Crystal, Symmetry, Case, Theory, Result
α-aluminum oxide, R-3c, "Ga–Cl defect pair (Ga_Al–Cl_O), +2 charge state, S = 1/2, symmetry close to C1", DD-PBE0 on HSE06 geometries, net spin on all the Al atoms -0.03 electrons; net spin on all the Cl atoms 0.01 electrons; net spin on all the Ga atoms 0.00 electrons; net spin on all the O atoms 1.02 electrons
MgO, Fm-3m, "Al on Mg's site next to N on O's site, charge +1, spin 1/2, about C2v symmetry", DD-PBE0 on HSE06 geometries, net spin on all the Al atoms -0.01 electrons; net spin on all the Mg atoms 0.06 electrons; net spin on all the N atoms 0.80 electrons; net spin on all the O atoms 0.14 electrons